| Crystal | Space group | System | Theory | Remark | Result |
|---|---|---|---|---|---|
| scandium hafnium nitride ScHf₅N₆ | C2/m, no. 12 | hydrogen interstitial defect | r2SCAN | - | binding energy (BE) of one additional H atom -1.48 eV; partial atomic volume of a single added H atom 3.3 Å3; ΔM_tot of the cell on adding one H atom 0.00 μB |
| Ni5Pt7 | C2/m | interstitial H | r2SCAN | - | binding energy (BE) of one additional H atom -0.22 eV; partial atomic volume of a single added H atom 3.1 Å3; ΔM_tot of the cell on adding one H atom -0.60 μB; total moment difference M_tot(host) − M_tot(host + one H atom) 0.60 μB |
| gallium titanium nitride Ga₂Ti₅N₃ | R3̄m, no. 166 | hydrogen interstitial defect | r2SCAN | - | binding energy (BE) of one additional H atom -0.27 eV; partial atomic volume of a single added H atom 0.4 Å3; ΔM_tot of the cell on adding one H atom 0.00 μB |
| scandium titanium nitride ScTi₂N | Cmmm, no. 65 | hydrogen interstitial defect | r2SCAN | - | binding energy (BE) of one additional H atom 1.04 eV; partial atomic volume of a single added H atom 0.4 Å3; ΔM_tot of the cell on adding one H atom 0.00 μB |
| TiAu₄ intermetallic | I4/m, no. 87 | hydrogen interstitial defect | r2SCAN | in a cell of 20 atoms | binding energy (BE) of one additional H atom -0.94 eV; partial atomic volume of a single added H atom 3.8 Å3 |
| hcp Mg | - | hydrogen interstitial defect | r2SCAN | - | binding energy (BE) of one additional H atom -0.18 eV; partial atomic volume of a single added H atom 3.6 Å3; ΔM_tot of the cell on adding one H atom 0.00 μB |
| TiMoAl₆ intermetallic | P4/mmm, no. 123 | hydrogen interstitial defect | r2SCAN | - | binding energy (BE) of one additional H atom -0.49 eV; partial atomic volume of a single added H atom 2.1 Å3; ΔM_tot of the cell on adding one H atom 0.00 μB |
| Cu₇Ga₅ intermetallic | P1̄, no. 2 | hydrogen interstitial defect | r2SCAN | - | binding energy (BE) of one additional H atom -0.93 eV; partial atomic volume of a single added H atom 6.1 Å3; ΔM_tot of the cell on adding one H atom 0.00 μB |
| LiCoGa₅ intermetallic | P4/mmm, no. 123 | hydrogen interstitial defect | r2SCAN | - | binding energy (BE) of one additional H atom -0.51 eV; partial atomic volume of a single added H atom 3.9 Å3; ΔM_tot of the cell on adding one H atom 0.00 μB |
| Mo₂AlC MAX phase | - | hydrogen interstitial defect | r2SCAN | - | binding energy (BE) of one additional H atom -0.67 eV; partial atomic volume of a single added H atom 1.5 Å3; ΔM_tot of the cell on adding one H atom 0.00 μB |
| LaCuIn4 | Cmcm | interstitial H | r2SCAN | - | binding energy (BE) of one additional H atom -0.35 eV; partial atomic volume of a single added H atom 4.3 Å3; ΔM_tot of the cell on adding one H atom 0.00 μB |
| SmCu₄Be intermetallic | P6̄m2, no. 187 | hydrogen interstitial defect | r2SCAN | in a cell of 12 atoms | binding energy (BE) of one additional H atom 0.22 eV; partial atomic volume of a single added H atom 2.4 Å3 |